Calculated properties

crystal & case & functional & remark & energy of the heaped or upright form less the flat-lying form [eV] \\
\hline
cluster of 4 Ag atoms on adsorbate-free Si(100) in the p(2×2) buckled-dimer reconstruction & unreacted on the surface & rev-vdW-DF2 & the same calculation in r2SCAN+rVV10 missed its lab check; may include a change of the surface itself & 1.00 \\
Ir_2 cluster on α-cristobalite SiO$_2$(101) (2.4 OSiMe3/nm², 2.4 OH/nm²) & unreacted on the surface & PBEsol & the same calculation in r2SCAN+rVV10 missed its lab check; may include a change of the surface itself; an atom lies within the surface; rests on an intact structure that is metastable against reacting with the surface & 0.11 \\
a 5-atom Ti cluster on monolayer MoS2 & unreacted with the surface & PBEsol & the same calculation in r2SCAN+rVV10 missed its lab check; rests on an intact structure that is metastable against reacting with the surface & 0.76 \\
a 5-atom W cluster on bare TiN(111), ending in Ti & unreacted with the surface & PBEsol & the same calculation in r2SCAN+rVV10 missed its lab check; includes a change of the slab's own moment; the slab's magnetism may be an artefact & 1.11 \\